Computed values

With r²SCAN, we obtain for Ti8N11 (C2/m) a density of 4.28 g/cc, an E_coh of 6.23 eV per atom and a total DOS at the Fermi energy of 0.27 per eV per atom.
With r2SCAN+rVV10, we obtain for RuIrSbTeS2 (P21) a density of 9.13 g/cc, an energy relative to competing phases of 80 meV/atom and an E_coh of 4.82 eV per atom.